First-principles data

- quartz-type germania, Al substitutional on Ge neighboring a H interstitial defect (Al(Ge)–H(i)), charge 0, C1 symmetry, local vibrational mode: the 6th highest of 6, in a phonon gap: r2SCAN meta-GGA (remark: may lie within the host's longitudinal optical band) fractional contribution of the defect's aluminum atom to the kinetic energy of the mode 0.14, KE(O)/KE(mode) for O at 1.72 Å from defect Al (higher ratio of 2 such atoms) 0.13, proportion of the vibrational mode's kinetic energy carried by an O neighbour 1.72 Å away from the Al of the defect (lesser share of 2 such neighbours) 0.13, fraction of the mode's kinetic energy on a nearby Ge atom (largest contribution among 3 such atoms) 0.09, mode kinetic energy fraction on the 2nd-largest contributor of 3 nearby Ge atoms 0.06, fraction of the mode's kinetic energy on a nearby Ge atom (3rd largest contribution among 3 such atoms) 0.03
- regular Si-O bond near the interface of SiO2 on relaxed Si0.25Ge0.75(001), 0.4 Å into the Si0.25Ge0.75 from interface 1, total charge 0, reaction: Si-O + H2 → Si-H + H-O: RPBE (remark: one path at one site in one model; the products have a lower arrangement; not checked against measurements) backward barrier 0.72 eV, ΔE_rxn 1.29 eV